| compound | space group | method | magnetic moment per atom [μB/atom] |
|---|---|---|---|
| calcium platinum silicide CaPtSi | P2_1/c | r2SCAN | 0.00 |
| thallium cadmium tin selenide Tl2CdSnSe4 | I-42m | r2SCAN+rVV10 | 0.00 |
| hexagonal LiZnSb | P63mc | r2SCAN | 0.00 |
| cubic TiAl3 | - | r2SCAN | 0.00 |